Computed values

formula & symmetry & functional & in-plane (ab) hole mobility at room temperature [cm²/(V s)] & out-of-plane (c-axis) hole mobility at room temperature [cm²/(V s)] & mean in-plane hole mobility at room temperature (plane of strain) [cm²/(V s)] & component of the hole mobility tensor normal to the strained plane at room temperature [cm²/(V s)] \\
\hline
ordered ZnS0.5Te0.5 & P3m1 & PBEsol on HSE06 bands+SOC & 215.0 & 29.59 & 215.0 & 29.59 \\